First-principles data

In3GaP4 (P-43m); r2SCAN; electronic part of the relative permittivity at the r²SCAN level 9.63
orthorhombic Mg4STe3 (No. 25); r2SCAN; electronic part of the relative permittivity at the r²SCAN level 4.78
half-Heusler YPdSb (F-43m); r2SCAN; electronic part of the relative permittivity at the r²SCAN level 15.70
orthorhombic Hg2MgTe3 (No. 44); r2SCAN; electronic part of the relative permittivity at the r²SCAN level 9.51
YNiSb (F-43m); r2SCAN; electronic part of the relative permittivity at the r²SCAN level 16.70
tetragonal Ba3O7Ti2 (No. 139); r2SCAN; electronic part of the relative permittivity at the r²SCAN level 5.15
tetragonal CuInSe4Sn (No. 82); r2SCAN; electronic part of the relative permittivity at the r²SCAN level 9.21
tetragonal SSeZn2 (No. 115); r2SCAN; electronic part of the relative permittivity at the r²SCAN level 5.91
HgAl2S4 (I-4); r2SCAN; electronic part of the relative permittivity at the r²SCAN level 5.26
monoclinic Cu2Ga2STe3 (No. 5); r2SCAN; electronic part of the relative permittivity at the r²SCAN level 10.79
tetragonal AgAlCd2Te4 (No. 82); r2SCAN; electronic part of the relative permittivity at the r²SCAN level 7.60
trigonal Cd3O11Ta6 (No. 164); r2SCAN; electronic part of the relative permittivity at the r²SCAN level 9.89